First-principles data

Crystal & Space group & Case & Method & Work function [eV] \\
\hline
Hf1 Nb2 O8 Ti1 & Cmm2, orthorhombic & (100) facet, 10.1 Å film & HSE06 & 4.30 \\